When IrMoO6 (P21/c) is calculated with r²SCAN, the net spin moment is 0.0 μB per atom.
When NbV2O6 (C2/m) is calculated with r2SCAN+U, the net spin moment is 0.0 μB per atom.
We ran r²SCAN on K2RuTaO6 (Cmmm) and found that its net spin moment is 0.0 μB per atom.
When AgSiTe2 (P-1) is calculated with r2SCAN+rVV10, the net spin moment is 0.0 μB per atom.
We ran r2SCAN+rVV10 on Fr4SnTe4 (P-43n) and found that its net spin moment is 0.0 μB per atom.
When Pt2IrO6 (Pnnm) is calculated with r²SCAN (remark: the magnetic order is undecided), the net spin moment is 0.0 μB per atom.
When Ba2Sr2BeO5 (P212121) is calculated with r2SCAN+rVV10, the net spin moment is 0.0 μB per atom.
We ran r²SCAN on Ca3Sb2S3 (P4/nmm) and found that its net spin moment is 0.0 μB per atom.
We ran r2SCAN+U on TiNb2O4 (P-1) and found that its net spin moment is 0.1 μB per atom.
We ran r²SCAN on MnFeCo2Al3 (I4mm) and found that its net spin moment is 0.0 μB per atom.
We ran r2SCAN+U+rVV10 on FeTa2WO6F6 (R-3) (remark: the magnetic order is undecided) and found that its net spin moment is 0.2 μB per atom.
When LaFe2Ge2 (I4/mmm) is calculated with r²SCAN, the net spin moment is 1.1 μB per atom.